α-cristobalite SiO2(101) slab terminated by 4.9 single Si–OH groups per nm² of surface, etch step (*O)3GeF + H2O(g) → (*O)2GeF(OH) + *OH (H2O breaking the Ge-O back bond; Ge in place of the reacting Si atom), 1.63 nm² cell; r²SCAN+rVV10 (remark: this method missed its lab check on barriers; a higher saddle may lie on the way); intrinsic activation barrier (referenced to the adsorbed reactants): 1.31 eV; TS energy relative to isolated reactants: 0.59 eV; reverse barrier height: 0.69 eV
monoclinic GaInO4Zn in #10, V_Ga-Al_Ga pair, Ga and Zn ordered in rows, charge -2, spin 1/2, about Cs symmetry, nucleus: O with 1 Al at 1.83 Å and 2 Zn at 2.08 Å, with the most spin; PBEsol on HSE06 geometries; isotropic ¹⁷O HFCC: -24.9 MHz; ¹⁷O anisotropic hfi parameter (A∥ − a)/2: -75.6 MHz; quadrupolar coupling constant χ of oxygen-17: -5.43 MHz; N↑ − N↓ in the atom's Voronoi cell: 0.509 electrons
reaction Rh(acac)(cod)* + O* → Rh(CH3C(O)CHC(CH2)O)(cod)* + OH* on Rh(111), acac: acetylacetonate, cod: 1,5-cyclooctadiene; RPBE//rev-vdW-DF2 (remark: this method puts whole depositions too far uphill); energy of reaction with all species adsorbed separately: 0.12 eV
single Cu adatom on Cu(100) with 1/4 ML of adsorbed I; r²SCAN+rVV10 (remark: the added element's arrangement is assumed); nearest-neighbour distance to Cu at the preferred adsorption site: 2.44 Å; adatom z coordinate at its ground-state site, with the clean surface's topmost atom at z = 0: -0.42 Å; net atomic charge from Bader analysis at the most stable site: 0.20 e; adatom local spin magnetic moment, magnitude, by Hirshfeld analysis at the energetically most favorable site: 0.00 Bohr magnetons
CH3CH2CH2CH adsorbate on the aluminum-terminated (001) face of θ-CuAl2; RPBE//rev-vdW-DF2 (remark: the same calculation in rev-vdW-DF2 missed its lab check); E_form using CH4 gas and H2 gas as references: 3.17 eV
orthorhombic HfO2(100) slab supported on non-crystalline SiO2, model's 3 O atoms bonded to two Hf in the orthorhombic HfO2 in a stack; PBEsol on HSE06 geometries (remark: atoms' shifts narrowly missed their lab check; one small model of the interface); mean initial-state O 1s binding-energy shift (relative to the mean line inside the orthorhombic HfO2): -0.74 eV; lowest initial-state O 1s binding-energy shift (relative to the mean line inside the orthorhombic HfO2): -0.75 eV; highest initial-state O 1s binding-energy shift (relative to the mean line inside the orthorhombic HfO2): -0.73 eV
Ce-doped monoclinic ZrO2 (P21/c) with 9.38% of cation sites substituted, stress-free, one quasi-random Zr29Ce3O64 cell; HSE06 on r²SCAN+rVV10 geometries (remark: not checked against measurements); theoretical bandgap energy (counting any defect levels): 4.1 eV
rutile F2Mg, P_Mg center, with the pure elements as reservoirs; rev-vdW-DF2 with HSE06 band edges (remark: not checked against measurements); formation energy with the Fermi level at midgap: 7.29 eV; most stable charge state with the Fermi level at midgap: 1 e